Calculated properties

| compound | space group | system | theory | remark | result | experimental value |
|---|---|---|---|---|---|---|
| MoTi4HfN6 | C2/m | (100) facet, thickness t = 9.1 Å | DFT-r2SCAN | - | surface formation energy 2.62 J/m² | - |
| Na2Te2AsPO10 | P1 | - | LC-ωPBE | - | onset of the high-absorption region (α ≥ 10/μm) 10.33 eV; R(589 nm) 5.265 %; n at 589 nm 1.596; optical constant k at λ = 589 nm 0.000; n at 193 nm 1.694; optical constant k at λ = 193 nm 0.000 | - |
| Pt8In | I4/mmm | (100) surface, 16.8 Å film | DFT-HSE06 | doubtful: it includes the strain energy of another functional's geometry | surface formation energy 2.06 J/m² | - |
| GaAu3Mg4 | P4/mmm | - | DFT-r2SCAN | - | DOS within ~0.4 eV of EF 0.292 states/eV per atom | - |
| AuCu3-type Tl3Yb | - | (111) facet, thickness t = 5.4 Å | DFT-HSE06 | doubtful: it includes the strain energy of another functional's geometry | surface formation energy 0.42 J/m² | - |
| AlPd | - | (110)-oriented film, thickness of about 10 Å, with substitution of the outermost Al by Ga | DFT-r2SCAN | - | E_vac − EF 4.74 eV | - |
| Mg3Sr4 | Cmmm | Cu substituting for Mg, 1-in-12 replacement | DFT-r2SCAN | doubtful: the cells may differ in a second way, such as a distortion that only some of them made, so their differences needn't come from the stated change | average distance from the dopant site to its 12 nearest neighbors 3.786 Å | - |
| Al3BNP3 | Cm | - | DFT-HSE06 | - | calculated direct gap Eg,dir 0.910 eV; harmonic mean of the directional hole effective masses 0.358 m₀ | - |
| LuNaO2 | R-3m | (11-20) facet, thickness t = 9.9 Å | DFT-r2SCAN | - | calculated band gap 2.85 eV | - |
| copper(I) chromite | Cmcm | neutral vacancy on the Cr sublattice, 32-atom host supercell | DFT-PBEsol | - | calculated largest Eg near the Fermi energy 0.595 eV; calculated energy of the lowest unoccupied state relative to the highest occupied state 0.067 eV | undoped CuCrO2 (R-3m): band gap 3.2 eV |
| beryllium diphosphide | C2/c | Li substituting for P (site 4 of 5), 1-in-32 replacement | r2SCAN+D4+SOC | - | substitutional energy 1.97 eV | - |
| SnGe2Si2 | P1 | - | DFT-PBEsol | doubtful: it relaxed to a cell whose proportions differ from the given one's by over 8% | alloy formation enthalpy from the Imm2 parent compounds Ge3Si2 and Sn3Si2 21.24 meV atom⁻¹ | - |
| D019 Co3W | - | Ge substituting for W, 1-in-6 replacement | BEEF-vdW | doubtful | total magnetization of the cell 6.133 Bohr magnetons | - |
| L21 InCo2Fe | - | - | OFR2 | - | calculated band gap 0.00 eV | - |
| 4H(b)-tantalum(IV) selenide | - | - | r2SCAN+rVV10 | - | cell parameter a 3.470 Å; lattice constant c 25.27 Å | a = 3.46, c = 25.188 Å (4Hb) |
| potassium dititanate | C2/m | P substituting for O (next to 1 Ti), 1-in-20 replacement | DFT-r2SCAN | - | cell parameter a 11.38 Å; length of lattice vector b 3.758 Å; lattice constant c 6.940 Å; mean distance between the dopant and the closest atom 2.304 Å; ΔV_atom/V_atom 4.643 % | - |